Relaxed structures from a DFT study of an O vacancy in a stack of monoclinic HfO2(010) between Mo(110) electrodes

They can include metastable forms and reference structures, such as a clean host or a free molecule. Learned potentials proposed many of the starting structures, and made any amorphous part.

A periodic cell (Hf56Mo75O111), relaxed in r2SCAN:
242
Lattice="10.59 0 0 -1.6816 10.0883 0 0.6864 0.2743 29.7696" pbc="T T T"
Mo 3.674 1.611 0.043
Mo 9.153 2.932 0.09
Mo 1.225 3.591 0.059
Mo 1.414 6.316 0.118
Mo 1.729 8.9 0.082
Mo 8.954 0.211 0.203
Mo 6.679 5.015 0.185
Mo 4.967 0.592 2.151
Mo 7.616 1.239 2.195
Mo 2.458 2.589 2.208
Mo 5.175 3.268 2.168
Mo 7.924 3.966 2.201
Mo -0.016 4.609 2.217
Mo 2.747 5.295 2.161
Mo 5.416 5.956 2.179
Mo 8.155 6.676 2.223
Mo 0.258 7.271 2.202
Mo 3.02 7.983 2.169
Mo 5.695 8.647 2.192
Mo 8.454 9.351 2.204
Mo 0.547 9.996 2.197
Mo -0.199 1.926 2.264
Mo 8.869 0.241 4.428
Mo 0.997 0.914 4.421
Mo 3.709 1.595 4.386
Mo 6.423 2.273 4.39
Mo 9.126 2.936 4.427
Mo 1.253 3.606 4.409
Mo 3.962 4.285 4.382
Mo 6.668 4.962 4.421
Mo 9.386 5.623 4.438
Mo 1.498 6.281 4.395
Mo 4.224 6.968 4.397
Mo 6.945 7.643 4.396
Mo -0.948 8.317 4.449
Mo 1.772 8.98 4.374
Mo 4.479 9.657 4.406
Mo 2.969 7.952 6.547
Mo 4.947 0.554 6.593
Mo 7.658 1.258 6.604
Mo 10.357 1.911 6.646
Mo 2.527 2.613 6.592
Mo 5.2 3.276 6.612
Mo 7.905 3.951 6.65
Mo 0.02 4.62 6.635
Mo 2.72 5.285 6.59
Mo 5.465 5.981 6.624
Mo 0.293 7.325 6.623
Mo 0.555 10.02 6.626
Mo 8.125 6.625 6.703
Mo 5.694 8.648 6.654
Mo 8.407 9.314 6.657
Mo 1.112 0.911 8.71
Mo 6.363 2.248 8.702
Mo 4.032 7.031 8.668
Mo 1.788 8.968 8.72
Mo 8.778 0.201 8.823
Mo 9.169 2.86 8.76
Mo 1.386 3.545 8.772
Mo 3.928 4.343 8.824
Mo 9.5 5.609 8.776
Mo -0.943 8.313 8.826
Mo 4.539 9.706 8.793
Mo 3.81 1.666 8.866
Mo 6.451 5.034 8.909
Mo 1.413 6.181 8.94
Mo 7.027 7.634 8.943
O 3.485 8.556 10.289
O 6.814 3.487 10.396
O 9.412 4.219 10.395
O 0.445 9.183 10.388
O 9.046 1.479 10.547
O 6.727 6.267 10.694
O 3.571 1.45 10.864
O 1.464 6.47 10.989
Hf 0.021 2.654 11.322
Hf 5.043 7.42 11.271
Hf 5.225 2.556 11.421
Hf -0.303 7.412 11.41
Hf 2.665 4.933 11.626
Hf 7.907 4.757 11.748
Hf 2.106 9.739 11.745
Hf 7.447 9.911 11.802
O 0.262 0.844 12.298
O 5.533 0.756 12.312
O 4.427 5.867 12.341
O 9.648 5.852 12.461
O 1.342 3.551 12.648
O 6.03 8.536 12.688
O 3.97 3.473 12.841
O 8.662 8.484 12.81
O 9.267 3.407 12.88
O 6.599 3.478 12.879
O 0.733 8.479 12.867
O 3.353 8.439 12.967
O 2.886 0.788 13.314
O 8.132 0.845 13.252
O 7.144 5.887 13.301
O 1.957 5.827 13.421
Hf 0.147 4.864 13.925
Hf 5.387 4.873 13.929
Hf 4.692 9.844 13.897
Hf -0.561 9.866 13.891
Hf 2.758 2.561 14.322
Hf 7.291 7.62 14.332
Hf 8.03 2.586 14.356
Hf 2.011 7.609 14.381
O 0.984 1.555 14.908
O 5.426 6.647 14.944
O 6.279 1.521 14.961
O 0.145 6.607 14.98
O 4.166 3.969 15.382
O 9.467 3.978 15.387
O 3.403 9.031 15.439
O 6.058 9.012 15.427
O 8.694 9.016 15.355
O 1.52 3.951 15.458
O 6.801 3.984 15.489
O 0.739 9.017 15.485
O 3.635 1.565 15.882
O 8.943 1.55 15.868
O 2.816 6.598 15.95
O 8.102 6.594 15.875
Hf 0.122 2.581 16.488
Hf 5.414 2.577 16.503
Hf -0.7 7.632 16.51
Hf 4.596 7.624 16.528
Hf 2.832 4.821 16.946
Hf 8.127 4.833 16.942
Hf 2.016 9.882 16.944
Hf 7.31 9.884 16.924
O 10.765 0.82 17.54
O 5.452 0.84 17.585
O 4.623 5.852 17.566
O 9.899 5.872 17.574
O 1.414 3.442 17.972
O 6.712 3.438 17.986
O 9.361 3.438 18.043
O 0.589 8.485 17.987
O 5.881 8.496 17.97
O 4.065 3.443 18.069
O 3.235 8.494 18.087
O 8.521 8.493 18.051
O 2.812 0.822 18.476
O 8.103 0.82 18.457
O 1.971 5.862 18.486
O 7.255 5.87 18.469
Hf 0.196 4.838 19.094
Hf 5.491 4.832 19.104
Hf -0.64 9.88 19.09
Hf 4.652 9.88 19.105
Hf 2.777 2.577 19.537
Hf 8.08 2.577 19.524
Hf 1.939 7.62 19.543
Hf 7.231 7.621 19.53
O 1.011 1.546 20.141
O 6.315 1.539 20.177
O 0.167 6.593 20.166
O 5.457 6.591 20.163
O 9.496 3.97 20.548
O 4.211 3.968 20.588
O 3.362 9.014 20.587
O 8.656 9.003 20.557
O 1.562 3.972 20.653
O 6.856 3.97 20.652
O 0.709 9.014 20.657
O 6.005 9.003 20.661
O 8.967 1.534 21.037
O 3.651 1.556 21.082
O 2.812 6.585 21.084
O 8.101 6.589 21.067
Hf 0.144 2.585 21.679
Hf 5.442 2.583 21.694
Hf -0.722 7.625 21.689
Hf 4.579 7.608 21.71
Hf 2.868 4.833 22.143
Hf 8.14 4.83 22.125
Hf 1.994 9.875 22.123
Hf 7.293 9.874 22.106
O 10.764 0.803 22.707
O 9.918 5.853 22.728
O 5.445 0.834 22.765
O 4.644 5.849 22.768
O 6.75 3.432 23.16
O 9.385 3.413 23.165
O 1.468 3.459 23.154
O 0.544 8.501 23.17
O 5.831 8.477 23.197
O 4.109 3.446 23.292
O 3.193 8.485 23.254
O 8.484 8.483 23.256
O 8.097 0.78 23.635
O 2.862 0.773 23.712
O 2.024 5.874 23.704
O 7.273 5.872 23.691
Hf 0.217 4.847 24.25
Hf 5.534 4.816 24.321
Hf -0.711 9.897 24.291
Hf 4.591 9.888 24.286
Hf 2.846 2.55 24.718
Hf 8.169 2.541 24.685
Hf 1.863 7.65 24.72
Hf 7.177 7.646 24.734
O 1.056 1.604 25.183
O 0.125 6.612 25.27
O 6.421 1.485 25.391
O 5.413 6.574 25.389
O 9.533 3.981 25.604
O 6.931 3.868 25.814
O 3.232 9.051 25.789
O 8.529 9.057 25.793
O 1.62 3.925 25.926
O 4.309 4.021 25.867
O 0.568 8.969 25.879
O 5.867 8.972 25.912
O 9.246 1.476 26.11
O 3.894 1.647 26.243
O 2.694 6.644 26.348
O 8.038 6.628 26.272
Hf 4.447 7.662 26.832
Hf 0.311 2.561 26.913
Hf 9.768 7.63 26.861
Hf 5.676 2.539 27.013
Hf 8.274 4.809 27.193
Hf 2.962 4.852 27.216
Hf 1.57 10.111 27.258
Hf 6.966 10.058 27.258
O 1.601 1.128 27.596
O 10.049 5.779 27.647
O 7.212 1.319 27.933
O 9.294 3.228 27.962
O 4.538 5.987 28.082
O 6.617 4.105 28.325
O 4.96 0.377 28.394
Mo 1.646 1.216 29.636
Mo 10.071 6.016 29.616
Mo 5.042 9.981 29.581
Mo 4.579 4.48 29.679
Mo 5.025 7.31 29.705
Mo -0.262 8.552 29.743
Mo 7.204 2.504 29.764
Mo 7.56 7.979 29.751

A periodic cell (Hf56Mo75O111), relaxed in r2SCAN:
242
Lattice="10.59 0 0 -1.6816 10.0883 0 0.6864 0.2743 29.7696" pbc="T T T"
Mo 1.23 3.595 0.024
Mo 6.8 7.624 0.009
Mo 9.131 2.9 0.059
Mo 1.387 6.318 0.112
Mo 1.678 8.901 0.067
Mo 8.993 0.205 0.168
Mo 6.674 5.015 0.155
Mo 4.945 0.589 2.137
Mo 2.722 5.298 2.149
Mo 7.601 1.239 2.168
Mo -0.213 1.922 2.235
Mo 2.45 2.599 2.193
Mo 5.155 3.27 2.154
Mo 7.905 3.962 2.182
Mo -0.042 4.604 2.2
Mo 5.391 5.945 2.179
Mo 8.145 6.682 2.204
Mo 0.242 7.267 2.197
Mo 3.007 7.987 2.153
Mo 5.691 8.652 2.167
Mo 8.432 9.342 2.203
Mo 0.532 9.996 2.178
Mo 8.853 0.243 4.414
Mo 0.98 0.916 4.399
Mo 3.692 1.596 4.37
Mo 6.404 2.272 4.373
Mo 9.102 2.936 4.408
Mo 1.235 3.608 4.391
Mo 3.943 4.285 4.37
Mo 6.651 4.965 4.403
Mo 9.367 5.619 4.426
Mo 1.481 6.279 4.38
Mo 4.206 6.973 4.38
Mo 6.924 7.641 4.381
Mo -0.964 8.318 4.434
Mo 1.754 8.983 4.361
Mo 4.458 9.661 4.394
Mo 2.952 7.953 6.534
Mo 4.929 0.556 6.576
Mo 7.641 1.262 6.584
Mo 10.34 1.913 6.629
Mo 2.509 2.615 6.573
Mo 5.184 3.278 6.593
Mo 7.889 3.953 6.635
Mo 0.004 4.624 6.617
Mo 2.704 5.287 6.573
Mo 5.448 5.98 6.609
Mo 0.275 7.325 6.605
Mo 5.676 8.65 6.637
Mo 8.389 9.316 6.641
Mo 0.537 10.021 6.606
Mo 8.11 6.629 6.691
Mo 1.087 0.919 8.687
Mo 6.349 2.248 8.679
Mo 9.152 2.865 8.744
Mo 4.022 7.028 8.652
Mo 1.767 8.966 8.695
Mo 8.757 0.201 8.809
Mo 3.788 1.67 8.849
Mo 1.371 3.547 8.752
Mo 3.915 4.343 8.803
Mo 9.489 5.614 8.759
Mo -0.952 8.323 8.811
Mo 4.529 9.71 8.774
Mo 6.435 5.037 8.893
Mo 1.402 6.181 8.926
Mo 7.01 7.635 8.927
O 3.471 8.563 10.267
O 6.813 3.488 10.37
O 9.415 4.218 10.373
O 0.453 9.174 10.381
O 9.044 1.479 10.529
O 6.714 6.27 10.679
O 3.571 1.446 10.845
O 1.461 6.467 10.972
Hf 0.018 2.651 11.307
Hf 5.026 7.429 11.26
Hf 5.229 2.551 11.4
Hf -0.306 7.414 11.393
Hf 2.665 4.931 11.605
Hf 7.907 4.762 11.722
Hf 2.107 9.734 11.724
Hf 7.455 9.905 11.777
O 0.269 0.84 12.275
O 5.54 0.751 12.288
O 4.429 5.863 12.319
O 9.651 5.848 12.442
O 1.345 3.548 12.627
O 6.04 8.533 12.666
O 3.974 3.469 12.815
O 8.672 8.479 12.787
O 9.271 3.404 12.856
O 6.603 3.476 12.854
O 3.368 8.429 12.936
O 0.741 8.474 12.85
O 8.14 0.842 13.228
O 2.895 0.784 13.295
O 7.152 5.884 13.28
O 1.964 5.823 13.399
Hf 0.152 4.863 13.903
Hf 5.394 4.872 13.904
Hf 4.703 9.843 13.873
Hf -0.552 9.864 13.87
Hf 2.766 2.559 14.3
Hf 8.037 2.584 14.332
Hf 7.299 7.617 14.31
Hf 2.02 7.606 14.358
O 6.287 1.52 14.936
O 0.993 1.554 14.885
O 5.434 6.646 14.919
O 0.154 6.607 14.957
O 8.703 9.014 15.332
O 1.529 3.949 15.435
O 4.175 3.968 15.357
O 9.475 3.977 15.363
O 3.412 9.03 15.41
O 6.067 9.011 15.403
O 6.81 3.982 15.463
O 0.748 9.016 15.463
O 8.953 1.549 15.843
O 3.644 1.565 15.858
O 2.825 6.597 15.926
O 8.111 6.594 15.852
Hf 0.131 2.581 16.464
Hf 5.424 2.578 16.479
Hf -0.69 7.632 16.488
Hf 4.606 7.624 16.503
Hf 2.843 4.82 16.921
Hf 8.136 4.833 16.918
Hf 2.026 9.884 16.919
Hf 7.321 9.884 16.9
O 10.775 0.821 17.517
O 4.635 5.852 17.538
O 9.911 5.87 17.544
O 5.463 0.84 17.558
O 1.427 3.442 17.946
O 5.892 8.496 17.943
O 4.077 3.443 18.043
O 6.722 3.44 17.959
O 9.374 3.438 18.018
O 0.6 8.488 17.962
O 8.533 8.493 18.03
O 3.247 8.495 18.06
O 8.113 0.821 18.429
O 7.266 5.872 18.446
O 2.824 0.825 18.451
O 1.987 5.862 18.462
Hf 0.208 4.839 19.066
Hf 5.503 4.833 19.078
Hf -0.628 9.883 19.068
Hf 4.665 9.882 19.08
Hf 2.791 2.58 19.513
Hf 8.094 2.576 19.5
Hf 1.951 7.623 19.513
Hf 7.239 7.624 19.506
O 1.031 1.548 20.119
O 0.173 6.601 20.121
O 5.464 6.591 20.137
O 6.33 1.542 20.151
O 9.507 3.987 20.523
O 8.664 9.007 20.538
O 1.573 3.977 20.628
O 4.22 3.973 20.564
O 6.867 3.972 20.626
O 0.724 9.017 20.632
O 3.373 9.017 20.561
O 6.011 9.001 20.629
O 8.995 1.546 20.998
O 8.108 6.595 21.043
O 3.672 1.557 21.052
O 2.82 6.592 21.062
Hf 0.152 2.589 21.648
Hf 5.457 2.589 21.668
Hf -0.711 7.629 21.651
Hf 4.589 7.614 21.68
Hf 2.876 4.842 22.121
Hf 8.154 4.833 22.097
Hf 2.009 9.882 22.098
Hf 7.301 9.868 22.09
O 5.468 0.835 22.732
O 10.769 0.806 22.674
O 4.656 5.858 22.739
O 9.925 5.867 22.702
O 6.764 3.44 23.135
O 9.398 3.42 23.139
O 1.48 3.471 23.13
O 0.511 8.503 23.149
O 3.2 8.491 23.236
O 5.875 8.484 23.163
O 4.124 3.457 23.262
O 8.102 0.792 23.61
O 2.899 0.785 23.682
O 2.026 5.889 23.687
O 7.301 5.877 23.671
Hf 0.221 4.867 24.23
Hf -0.715 9.896 24.229
Hf 5.544 4.829 24.295
Hf 4.603 9.9 24.264
Hf 8.176 2.549 24.657
Hf 2.852 2.558 24.681
Hf 1.852 7.659 24.715
Hf 7.189 7.658 24.683
O 1.076 1.61 25.157
O 0.103 6.629 25.254
O 5.401 6.595 25.345
O 6.418 1.497 25.368
O 9.535 3.988 25.574
O 8.551 9.006 25.558
O 6.941 3.887 25.782
O 4.32 4.035 25.839
O 3.24 9.061 25.77
O 1.626 3.932 25.899
O 0.57 8.976 25.879
O 5.885 8.986 25.889
O 9.251 1.465 26.089
O 3.881 1.674 26.244
O 2.691 6.656 26.333
O 7.992 6.674 26.315
Hf 4.452 7.663 26.801
Hf 0.345 2.554 26.885
Hf 9.735 7.672 26.859
Hf 5.684 2.574 26.987
Hf 8.297 4.825 27.16
Hf 2.967 4.855 27.197
Hf 1.564 10.14 27.232
Hf 6.957 10.071 27.245
O 1.508 1.023 27.602
O 10.049 5.82 27.631
O 7.199 1.338 27.924
O 9.343 3.247 27.923
O 4.541 5.995 28.055
O 6.648 4.106 28.29
O 8.505 9.064 28.273
O 4.955 0.342 28.392
Mo 1.708 1.289 29.636
Mo 10.057 6.016 29.622
Mo 5.031 9.992 29.563
Mo 4.57 4.49 29.663
Mo 4.987 7.298 29.712
Mo -0.293 8.579 29.698
Mo 4.338 1.888 29.767
Mo 7.167 2.503 29.76

A periodic cell (Hf56Mo75O111), relaxed in HSE06:
242
Lattice="10.59 0 0 -1.6816 10.0883 0 0.6864 0.2743 29.7696" pbc="T T T"
Mo 3.634 1.618 0.025
Mo 6.454 2.239 0.023
Mo 6.794 7.634 0.048
Mo 9.121 2.869 0.073
Mo 1.23 3.575 0.076
Mo 1.657 8.889 0.124
Mo 8.994 0.205 0.201
Mo 6.674 5.004 0.181
Mo 1.36 6.324 0.168
Mo 4.941 0.577 2.158
Mo 7.589 1.232 2.181
Mo 2.447 2.58 2.214
Mo 5.147 3.259 2.168
Mo 7.902 3.956 2.186
Mo -0.049 4.585 2.217
Mo 2.714 5.289 2.174
Mo 5.387 5.933 2.19
Mo 8.141 6.678 2.226
Mo 0.231 7.245 2.221
Mo 3.007 7.974 2.171
Mo 5.691 8.645 2.188
Mo 8.422 9.339 2.22
Mo 0.526 9.982 2.197
Mo -0.219 1.912 2.255
Mo 8.85 0.229 4.423
Mo 0.981 0.905 4.401
Mo 3.687 1.585 4.379
Mo 6.408 2.262 4.378
Mo 9.096 2.919 4.413
Mo 1.233 3.596 4.4
Mo 3.938 4.271 4.373
Mo 6.647 4.951 4.402
Mo 9.362 5.598 4.429
Mo 1.482 6.263 4.385
Mo 4.206 6.96 4.384
Mo 6.922 7.629 4.38
Mo -0.965 8.31 4.446
Mo 1.751 8.97 4.362
Mo 4.457 9.648 4.402
Mo 2.951 7.935 6.527
Mo 4.937 0.54 6.567
Mo 7.638 1.247 6.583
Mo 10.339 1.898 6.623
Mo 2.51 2.601 6.572
Mo 5.189 3.258 6.589
Mo 7.894 3.935 6.625
Mo 0.007 4.609 6.603
Mo 2.706 5.276 6.564
Mo 5.453 5.962 6.595
Mo 0.278 7.312 6.593
Mo 5.675 8.634 6.628
Mo 8.395 9.31 6.636
Mo 0.541 10.014 6.612
Mo 8.114 6.607 6.681
Mo 4.013 7.024 8.628
Mo 1.131 0.881 8.692
Mo 6.335 2.245 8.662
Mo 9.167 2.846 8.715
Mo 1.378 3.515 8.715
Mo 9.501 5.593 8.725
Mo 1.778 8.937 8.692
Mo 4.516 9.687 8.743
Mo 8.76 0.188 8.769
Mo 3.807 1.665 8.835
Mo 3.918 4.347 8.77
Mo -0.935 8.287 8.761
Mo 6.424 5.02 8.873
Mo 1.399 6.164 8.901
Mo 7.01 7.617 8.872
O 3.481 8.527 10.228
O 6.804 3.495 10.343
O 9.395 4.206 10.34
O 0.398 9.214 10.313
O 9.06 1.473 10.483
O 6.727 6.254 10.627
O 3.568 1.471 10.822
O 1.45 6.466 10.936
Hf 5.074 7.408 11.2
Hf 0.012 2.664 11.276
Hf 5.221 2.571 11.376
Hf -0.297 7.417 11.357
Hf 2.667 4.949 11.583
Hf 7.909 4.761 11.704
Hf 2.104 9.764 11.699
Hf 7.434 9.925 11.762
O 5.514 0.776 12.283
O 0.234 0.867 12.278
O 4.421 5.894 12.308
O 9.643 5.867 12.413
O 1.331 3.573 12.6
O 6.015 8.545 12.644
O 9.259 3.427 12.839
O 3.966 3.496 12.801
O 6.596 3.495 12.836
O 0.724 8.496 12.809
O 8.647 8.51 12.776
O 3.323 8.485 12.942
O 8.115 0.857 13.204
O 7.132 5.904 13.244
O 2.87 0.802 13.263
O 1.943 5.845 13.368
Hf 0.149 4.878 13.884
Hf 5.39 4.888 13.888
Hf -0.564 9.879 13.851
Hf 4.687 9.855 13.859
Hf 2.763 2.568 14.288
Hf 8.031 2.592 14.322
Hf 2.006 7.622 14.343
Hf 7.289 7.627 14.297
O 6.294 1.528 14.935
O 1.003 1.559 14.886
O 0.152 6.617 14.946
O 5.445 6.65 14.922
O 4.177 3.973 15.348
O 8.7 9.019 15.324
O 1.529 3.955 15.417
O 9.476 3.981 15.351
O 0.745 9.021 15.446
O 3.411 9.034 15.414
O 6.063 9.017 15.39
O 6.812 3.985 15.453
O 3.653 1.571 15.837
O 8.961 1.556 15.824
O 8.118 6.6 15.831
O 2.833 6.603 15.899
Hf 0.128 2.59 16.456
Hf 5.421 2.586 16.473
Hf -0.697 7.641 16.478
Hf 4.601 7.632 16.497
Hf 2.843 4.834 16.912
Hf 8.136 4.845 16.91
Hf 2.025 9.894 16.911
Hf 7.319 9.895 16.891
O 10.759 0.836 17.523
O 4.617 5.867 17.548
O 9.898 5.884 17.547
O 5.448 0.854 17.565
O 1.424 3.459 17.939
O 5.888 8.512 17.939
O 4.073 3.46 18.039
O 6.719 3.457 17.955
O 9.37 3.456 18.013
O 0.596 8.505 17.955
O 8.528 8.51 18.023
O 3.242 8.512 18.059
O 2.811 0.838 18.437
O 8.1 0.834 18.417
O 1.974 5.876 18.447
O 7.253 5.885 18.432
Hf 5.504 4.844 19.077
Hf 0.21 4.85 19.063
Hf -0.627 9.895 19.064
Hf 4.667 9.893 19.078
Hf 2.794 2.585 19.514
Hf 8.096 2.582 19.5
Hf 1.952 7.628 19.515
Hf 7.242 7.629 19.507
O 1.047 1.552 20.131
O 0.19 6.603 20.132
O 6.347 1.544 20.164
O 5.482 6.594 20.151
O 9.515 3.987 20.525
O 8.672 9.007 20.536
O 1.58 3.976 20.632
O 4.228 3.972 20.569
O 6.874 3.971 20.63
O 0.732 9.017 20.635
O 3.382 9.016 20.566
O 6.019 9.001 20.633
O 9.011 1.549 20.991
O 3.693 1.557 21.044
O 8.13 6.595 21.032
O 2.838 6.594 21.055
Hf 0.154 2.593 21.654
Hf 5.463 2.59 21.675
Hf -0.706 7.634 21.656
Hf 4.595 7.619 21.687
Hf 8.161 4.841 22.102
Hf 2.882 4.85 22.129
Hf 2.02 9.888 22.103
Hf 7.309 9.877 22.096
O 10.765 0.817 22.69
O 9.917 5.881 22.727
O 5.466 0.845 22.756
O 4.649 5.869 22.758
O 9.401 3.434 23.146
O 1.483 3.483 23.146
O 6.768 3.451 23.146
O 0.524 8.509 23.159
O 3.208 8.505 23.244
O 5.881 8.497 23.176
O 4.126 3.469 23.275
O 8.108 0.8 23.617
O 2.894 0.797 23.676
O 2.019 5.897 23.685
O 7.293 5.887 23.665
Hf 0.228 4.873 24.243
Hf -0.697 9.899 24.233
Hf 5.553 4.835 24.302
Hf 4.621 9.906 24.282
Hf 2.859 2.558 24.697
Hf 8.189 2.55 24.675
Hf 1.873 7.662 24.733
Hf 7.207 7.661 24.696
O 1.094 1.602 25.183
O 0.137 6.626 25.291
O 6.451 1.497 25.401
O 5.432 6.593 25.368
O 9.552 3.976 25.589
O 8.601 8.972 25.553
O 6.955 3.89 25.794
O 3.281 9.037 25.781
O 1.645 3.916 25.932
O 4.332 4.031 25.861
O 0.604 8.98 25.899
O 5.916 8.982 25.918
O 9.255 1.456 26.126
O 3.91 1.658 26.248
O 2.734 6.638 26.33
O 8.023 6.663 26.311
Hf 4.479 7.645 26.822
Hf 0.354 2.535 26.912
Hf 9.75 7.669 26.866
Hf 5.692 2.599 27.002
Hf 8.312 4.823 27.185
Hf 2.977 4.852 27.233
Hf 6.918 10.098 27.31
Hf 1.573 10.153 27.269
O 1.519 1.013 27.637
O 10.046 5.827 27.669
O 9.371 3.258 27.946
O 7.16 1.335 27.979
O 4.536 5.988 28.098
O 6.678 4.096 28.31
O 8.484 9.094 28.324
O 4.939 0.3 28.468
Mo 10.039 6.035 29.641
Mo 4.997 9.992 29.608
Mo 1.71 1.292 29.661
Mo 4.545 4.493 29.707
Mo -0.326 8.56 29.718
Mo 4.982 7.292 29.761
